* nickel monosilicide (NiSi) (space group Pmmn), (0 0 1)-oriented surface, 9.4 Å thick: r2SCAN meta-GGA DOS within ~0.2 eV of E$_{F}$ 0.415 states/eV per atom
* TaNbN (space group P4/nmm), (100) surface, 7.8 Å film: DFT (PBEsol) DOS within ~0.2 eV of E$_{F}$ 0.752 states/eV per atom
* TiSn$_{2}$Se$_{6}$ (space group C2/m), atomically thin sheet, 2 monolayers: PBE+D3(BJ) DOS within ~0.2 eV of E$_{F}$ 0.252 states/eV per atom
* Hf2TiN3 (space group C2/m), (100) surface, 6.6 Å film: vdW-DF-cx (remark: doubtful) DOS within ~0.2 eV of E$_{F}$ 0.363 states/eV per atom
* Nb$_{2}$WCrN$_{2}$ (space group P4mm): r2SCAN meta-GGA DOS within ~0.2 eV of E$_{F}$ 0.312 states/eV per atom
* L12 Cu3Au (space group Pm-3m), (111) surface, 4.3 Å film: DFT (PBEsol) (remark: doubtful: the k-mesh, or the interpolation on it, may be too coarse) DOS within ~0.2 eV of E$_{F}$ 0.320 states/eV per atom
* TiSiGe (space group Fdd2), (100) surface, 6.1 Å film: r2SCAN meta-GGA DOS within ~0.2 eV of E$_{F}$ 0.646 states/eV per atom
* W$_{3}$Ge$_{2}$Si$_{4}$(1 0 0) slab (space group Fmm2), 9.2 Å thick: optB86b-vdW DOS within ~0.2 eV of E$_{F}$ 0.585 states/eV per atom
* TiTaSi$_{2}$ (space group Immm): DFT (PBE) DOS within ~0.2 eV of E$_{F}$ 0.481 states/eV per atom, mean carrier speed at the Fermi energy 5.404 10⁵ m/s
* 3R-NbS2 (space group R3m), sheet, 1 layer: DFT-LDA DOS within ~0.2 eV of E$_{F}$ 0.909 states/eV per atom
* AuIn$_{4}$(1 0 0) slab (space group C2/m), 6.1 Å thick: DFT (PBEsol) DOS within ~0.2 eV of E$_{F}$ 0.477 states/eV per atom
* ZrN, (10-10) film, about 8 Å thick, with Hf for the outermost Zr: DFT (PBEsol) DOS within ~0.2 eV of E$_{F}$ 0.381 states/eV per atom
* metallic silver (Ag) (space group R$\bar{3}$m), (11$\bar{2}$0)-oriented surface, 8.6 Å thick: DFT (PBEsol) DOS within ~0.2 eV of E$_{F}$ 0.343 states/eV per atom
* L11 PtCu (space group R$\bar{3}$m): DFT (PBE) DOS within ~0.2 eV of E$_{F}$ 0.440 states/eV per atom, mean carrier speed at the Fermi energy 7.286 10⁵ m/s
* HfC, (110) film, about 14 Å thick: r2SCAN meta-GGA (remark: doubtful) DOS within ~0.2 eV of E$_{F}$ 0.269 states/eV per atom
* HfZr$_{2}$CN$_{2}$(0 0 1) slab (space group Immm), 14.7 Å thick: r2SCAN+rVV10 DOS within ~0.2 eV of E$_{F}$ 0.336 states/eV per atom